Calculated properties

When monoclinic TaV2ReS8 [P2/m] (on the lattice of TaW2ReS8) is calculated with r²SCAN+rVV10, the density of states within about 0.4 eV of the Fermi level is 0.566 states/eV per atom.
We ran AM05 on HfMoV<sub>2</sub>O<sub>8</sub> [#3] and found that its density of states within about 0.4 eV of the Fermi level is 0.597 states/eV per atom, its spin polarisation near the Fermi level is 76.21 % and its largest spin moment on one atom is 1.046 μB.
We ran PBEsol on AuCu<sub>5</sub>Sn<sub>6</sub> [#164] (external pressure of 2 GPa) and found that its density of states within about 0.4 eV of the Fermi level is 0.314 states/eV per atom.
When PdAu<sub>3</sub>Sn<sub>2</sub> [#12] is calculated with WC, the density of states within about 0.4 eV of the Fermi level is 0.392 states/eV per atom.
When Mn3SnN [R-3m] (at 4 GPa) is calculated with PBE, the density of states within about 0.4 eV of the Fermi level is 0.749 states/eV per atom and the largest spin moment on one atom is 2.397 μB. In the lab, Mn3SnN (T1 tetragonal (c/a > 1)) at ambient pressure shows an ordered moment of 3.5 μB (for Mn, Mn(III) site, approximate, preliminary data, neutron diffraction).
We ran revTPSS on PtNi<sub>3</sub>Si<sub>4</sub> [#26] and found that its density of states within about 0.4 eV of the Fermi level is 0.290 states/eV per atom.
We ran PBE on La2V2O9 [C2/m] and found that its density of states within about 0.4 eV of the Fermi level is 0.120 states/eV per atom.
When HfCrN<sub>2</sub> [#174] is calculated with WC, the density of states within about 0.4 eV of the Fermi level is 0.455 states/eV per atom.
When PtNi<sub>3</sub>Ge<sub>2</sub>Si<sub>2</sub> [#6] (ε_[010] = +0.5%, uniaxial) is calculated with LDA, the density of states within about 0.4 eV of the Fermi level is 0.300 states/eV per atom.
When Fe<sub>3</sub>Al<sub>3</sub>Se<sub>4</sub>O<sub>4</sub> [#160] is calculated with PBEsol, the density of states within about 0.4 eV of the Fermi level is 0.408 states/eV per atom, the spin polarisation near the Fermi level is -21.27 % and the largest spin moment on one atom is 2.890 μB.
When Fe<sub>12</sub>Pt<sub>3</sub>Pd [#139] (ε_[001] = +2%, uniaxial) is calculated with AM05, the density of states within about 0.4 eV of the Fermi level is 1.153 states/eV per atom, the spin polarisation near the Fermi level is -39.09 % and the largest spin moment on one atom is 2.632 μB.
We ran LDA on Hf<sub>3</sub>W<sub>3</sub>Zr<sub>2</sub>C<sub>4</sub> [#156] and found that its density of states within about 0.4 eV of the Fermi level is 0.660 states/eV per atom.
We ran PBEsol on RuMo<sub>3</sub>Si<sub>8</sub> [#65] (ε_[010] = +1%, uniaxial) and found that its density of states within about 0.4 eV of the Fermi level is 0.349 states/eV per atom, its energy relative to the unstrained cell is 1.680 meV/atom and its uniaxial stress, positive in tension is 3.633 GPa.
We ran r²SCAN on Hf<sub>4</sub>Co<sub>7</sub>Ge<sub>6</sub> [#229] and found that its density of states within about 0.4 eV of the Fermi level is 0.396 states/eV per atom.
We ran PBE on NbWV<sub>2</sub>O<sub>8</sub> [#35] (+1.2% (100) biaxial strain) and found that its density of states within about 0.4 eV of the Fermi level is 0.394 states/eV per atom, its spin polarisation near the Fermi level is 20.21 % and its largest spin moment on one atom is 1.569 μB.
When NbW<sub>2</sub>MoSe<sub>8</sub> [#44] is calculated with GFN1-xTB (tight binding), the density of states within about 0.4 eV of the Fermi level is 0.317 states/eV per atom.
When MgNiCr<sub>4</sub>O<sub>8</sub> [#216] (+3.6% (111) biaxial strain) is calculated with PBE (remark: doubtful), the density of states within about 0.4 eV of the Fermi level is 0.515 states/eV per atom and the spin polarisation near the Fermi level is 12.09 %.
When Au<sub>3</sub>Cu<sub>5</sub>Sn<sub>8</sub> [#6] (+3% [001] uniaxial strain, lateral dimensions fixed) is calculated with r²SCAN, the density of states within about 0.4 eV of the Fermi level is 0.316 states/eV per atom.
When NbWO<sub>4</sub> [#14] (external pressure of 6 GPa) is calculated with SCAN, the density of states within about 0.4 eV of the Fermi level is 0.876 states/eV per atom.
When MnFe<sub>2</sub>Sn [#123] (using the MnFe<sub>2</sub>Al cell parameters) is calculated with PBEsol, the density of states within about 0.4 eV of the Fermi level is 0.967 states/eV per atom, the spin polarisation near the Fermi level is 25.33 % and the largest spin moment on one atom is 2.552 μB.
When CaCo<sub>2</sub>Zn<sub>9</sub> [#191] (-3.6% (0001) biaxial strain) is calculated with PBEsol (remark: doubtful: the average over energy may be far from the value at the Fermi level itself, and can even change the other way), the density of states within about 0.4 eV of the Fermi level is 0.542 states/eV per atom.
When W<sub>2</sub>MoReS<sub>8</sub> [#187] is calculated with r²SCAN+D3(BJ), the density of states within about 0.4 eV of the Fermi level is 0.206 states/eV per atom, the spin polarisation near the Fermi level is 44.25 % and the largest spin moment on one atom is 0.534 μB.
We ran PBE on Zr<sub>4</sub>Ti<sub>2</sub>NbN<sub>7</sub> [#166] and found that its density of states within about 0.4 eV of the Fermi level is 0.398 states/eV per atom.
We ran PBEsol on Li<sub>4</sub>NbCu<sub>3</sub>O<sub>8</sub> [#12] (+1.5% (001) biaxial strain) (remark: doubtful) and found that its density of states within about 0.4 eV of the Fermi level is 0.303 states/eV per atom, its largest spin moment on one atom is 0.742 μB and its energy relative to the unstrained cell is 2.875 meV/atom.